Computed values

When the recoil ejection of F from the surface of hydroxylated monoclinic HfO2(-111), with 2.3 terminal OH and 2.3 bridging OH per nm², then modified (OH replaced by F: 3.1 per nm²) (kick along the outward normal to the F atom, which has 2 F-Hf bonds to the surface and lies 1.11 Å below the highest atom, 1.31 nm² cell at 0 K, one trajectory after a recoil of 8.337 eV) is calculated with r2SCAN molecular dynamics (remark: the fragment may still share charge with the slab where its flight was stopped), the force on fluorine directed back towards the surface at 5.99 fs is 3.34 eV/Å, the force on fluorine directed back towards the surface at 12.68 fs is 3.23 eV/Å, the force on fluorine directed back towards the surface at 19.1 fs is 2.44 eV/Å, the force on fluorine directed back towards the surface at 27.88 fs is 1.59 eV/Å, the force on fluorine directed back towards the surface at 36.88 fs is 1.11 eV/Å and the force on fluorine directed back towards the surface at 47.38 fs is 0.66 eV/Å. We ran BEEF-vdW on rev-vdW-DF2 geometries on an ordered monolayer of the alcohol C12H26O (R-OH → RO* + ½ H2, R = dodecyl) on Au(111) (clean surface) (remark: this kind of calculation missed its lab check; without the herringbone reconstruction) and found that its packing density with the lowest energy per molecule among 3.92, 4.58 and 5.49 is 4.58 molecules/nm².